Computed values

The reaction Ge-H* + AlMe3 → Ge-AlMe2* + CH4 (ligand exchange on a hydrogen-ended surface) on Ge(100)-(2×1), with one H on each dimer atom (1.28 nm² cell) was studied in transition-state theory on ωB97M-V//r2SCAN+rVV10 with a CCSD(T) cluster correction (remark: not checked against measurements), where its log10 of the rate constant of crossing the barrier in s⁻¹ (from the adsorbed state, 300 °C) equals 3.5 and its log10 of the rate constant of crossing the barrier in s⁻¹ (from the adsorbed state, 400 °C) equals 5.0.

The etch step (*NH)(*O)2SiF + HF(g) + H2O(g) → (*O)2SiF2···*NH2 + H2O(g) (HF adding across the Si-N back bond, with H2O as the proton's relay; NH in place of one of the site's O neighbours) on hydroxylated low-cristobalite SiO2(101) with 4.9 non-geminal silanols per nm² (A = 1.63 nm² per surface cell) was studied in transition-state theory on rev-vdW-DF2//r2SCAN+rVV10 (remark: r2SCAN+rVV10 missed its lab check on barriers), where its log10 of the rate constant of crossing the barrier in s⁻¹ (from the adsorbed state, 25 °C) equals -3.6, its log10 of the rate constant of crossing the barrier in s⁻¹ (from the adsorbed state, 250 °C) equals 2.8 and its log10 of the rate constant of crossing the barrier in s⁻¹ (from the adsorbed state, 600 °C) equals 6.2.